Calculated properties

PBE0-D3(BJ)//ωB97X-D3(BJ) predicts that the gas-phase ligand exchange Ir(Me-amd)(CO)2 + AlH3 → IrH(CO)2 + AlH2(Me-amd) (Me-amd: N,N'-dimethylacetamidinate) (remark: not checked against measurements) has a 298 K reaction enthalpy of -22.3 kJ mol⁻¹.

PBE0-D3(BJ)//ωB97X-D3(BJ) predicts that the gas-phase oxidative addition Rh(acac)(cod) + N2H4 → Rh(acac)(NH2)2(cod) (acac: acetylacetonate, cod: 1,5-cyclooctadiene) (remark: the same calculation in ωB97M-V missed its lab check on transition metals' reaction enthalpies) has a 298 K reaction enthalpy of 37.2 kJ mol⁻¹.

CCSD(T)//ωB97X-D3(BJ) predicts that the gas-phase formation of TiHF$_{3}$ and GeH$_{3}$F from TiF$_{4}$ and GeH$_{4}$ via ligand exchange (remark: not checked against measurements) has a 298 K reaction enthalpy of 143.6 kJ mol⁻¹.

CCSD(T)//ωB97X-D3(BJ) gives the gas-phase ligand exchange GeH4 + SiCl4 → GeH3Cl + SiHCl3 (remark: not checked against measurements) a 298 K reaction enthalpy of 21.9 kJ mol⁻¹.

ωB97M-V//ωB97X-D3(BJ) predicts that the gas-phase ligand exchange PtH(CH3)2Cp + SiH4 → PtH2(CH3)Cp + SiH3CH3 (remark: not checked against measurements) has a 298 K reaction enthalpy of -63.4 kJ mol⁻¹, a molar Gibbs energy change on reaction at 100 °C and a pressure of 1 bar of -66.9 kJ mol⁻¹, a molar Gibbs energy change on reaction at 200 °C and a pressure of 1 bar of -68.1 kJ mol⁻¹, a molar Gibbs energy change on reaction at 300 °C and a pressure of 1 bar of -69.4 kJ mol⁻¹ and a molar Gibbs energy change on reaction at 400 °C and a pressure of 1 bar of -70.7 kJ mol⁻¹.

r2SCAN-D4//ωB97X-D3(BJ) gives the gas-phase protolysis Pt(CH3)3Cp + HCOOH → Pt(HCOO)(CH3)3 + CpH (remark: the same calculation in ωB97M-V missed its lab check on transition metals' reaction enthalpies) a 298 K reaction enthalpy of 33.5 kJ mol⁻¹.

r2SCAN-D4//ωB97X-D3(BJ) predicts that the gas-phase protolysis NbCp(CO)4 + HCOOH → Nb(HCOO)(CO)4 + CpH (remark: the same calculation in ωB97M-V missed its lab check on transition metals' reaction enthalpies) has a 298 K reaction enthalpy of 80.3 kJ mol⁻¹.

PW6B95-D3(BJ)//ωB97X-D3(BJ) predicts that the gas-phase oxidative addition Ru(acac)2(CO) + N2H4 → Ru(acac)2(NH2)2(CO) (acac: acetylacetonate) (remark: the same calculation in ωB97M-V missed its lab check on transition metals' reaction enthalpies; a species has a lower, rearranged form) has a 298 K reaction enthalpy of -2.2 kJ mol⁻¹.